Simulation summary

orthorhombic Ag2B (space group Pnnm) (in the unit cell of Pd2B) was studied in r2SCAN meta-GGA, where its DOS within ~0.4 eV of E_F equals 0.453 states/eV per atom and its maximum zone-centre vibrational frequency of the computational cell equals 619.3 cm⁻¹. Pt2In (space group P-1) was studied in HSE06 hybrid DFT, where its DOS within ~0.4 eV of E_F equals 0.279 states/eV per atom. trigonal In2NSb (space group P3m1) was studied in HSE06 hybrid DFT (remark: doubtful), where its DOS within ~0.4 eV of E_F equals 0.313 states/eV per atom. cubic TaV (space group Pm-3m) (1/1 SL) was studied in r2SCAN+SOC, where its DOS within ~0.4 eV of E_F equals 1.559 states/eV per atom, its Drude plasma energy ħω_p averaged over directions equals 7.952 eV and its orientation-averaged ρλ product equals 3.981 10⁻¹⁶ Ω m². Within HISS, orthorhombic Hf2WAu (space group Cmmm) is found to have a DOS within ~0.4 eV of E_F of 0.589 states/eV per atom. Within DFT (PBEsol), cubic Ti8CO (space group Fm-3m) is found to have a DOS within ~0.4 eV of E_F of 1.026 states/eV per atom, an arithmetic mean of the Voigt and Reuss shear moduli of 85.12 GPa, an aggregate Young's modulus Y (VRH) of 216.9 GPa, a maximum zone-centre vibrational frequency of the computational cell of 655.9 cm⁻¹, an energy of mixing ΔE_mix (reference states: Ti4O and Ti4C, both in space group Pm-3m) of -24.72 meV/atom and a Poisson's ratio (Voigt–Reuss–Hill average) of 0.274. Within r2SCAN meta-GGA, tetragonal ZnLa2N2 (space group I4/mmm) is found to have a DOS within ~0.4 eV of E_F of 0.333 states/eV per atom and a maximum zone-centre vibrational frequency of the computational cell of 484.4 cm⁻¹. B2 MgSc (space group Pm-3m) was studied in LDA (VWN), where its DOS within ~0.4 eV of E_F equals 1.159 states/eV per atom.